| crystal | space group | case | method | remark | result |
|---|---|---|---|---|---|
| zincblende gallium monoarsenide | F4̄3m, #216 | boron interstitial | G₀W₀@r2SCAN + r2SCAN relaxation energies | a lower state may be missing; spin-orbit coupling matters here, and is left out; a charge may not be stable; not converged with the cell's size; not checked against measurements | (+/0) level relative to the valence band maximum 1.08 eV; (0/-) level relative to the valence band maximum 1.06 eV |
| In-Ga-Zn oxide (amorphous, 2:1:1 metal atomic ratio) | - | O atom (bonded to 3 In and 1 Ga; 2.73 Å from the defect) at interstitial H (charge +1; as a hydroxyl; nearest metals Ga at 2.3 Å, In at 2.4 Å, Ga at 2.5 Å, Ga at 2.8 Å and In at 3.0 Å) | r2SCAN | not checked against measurements; a learned potential made the glass; without the cell's charged background, about 0.2 eV higher per unit of positive charge; with the core hole its sign may differ | O 1s XPS binding energy shift (initial-state approximation) referenced to the mean of all O sites in the defect-free film 0.50 eV; O 1s binding energy shift without final-state effects, relative to the same atom in the absence of the defect 0.27 eV |